Computed values

When CdMgSSe (P3m1) (at p = 6 GPa) is calculated with AM05, the directional harmonic mean hole mass ⟨1/mh*⟩⁻¹ is 0.460 m₀.
When GaCdInF6 (P312) is calculated with DFT (PBEsol), the minimum optical phonon frequency ω_min at the Γ point (imaginary modes negative) is 53.70 cm-1, the mean high-frequency relative permittivity is 2.824, the directionally averaged long-wavelength refractive index is 1.680 and the signed birefringence (nε − nω) is 0.006.
We ran DFT (r2SCAN) on Ta5Ru (Cmmm) (+1.5% uniaxial strain along [100]) (remark: without LO-TO splitting) and found that its ω_max(Γ) is 199 cm-1.
We ran DFT-LDA on Lu2Al2GaN5 (R-3m) (-3.6% uniaxial strain along [1-100]) and found that its computed minimum direct band gap is 1.527 eV.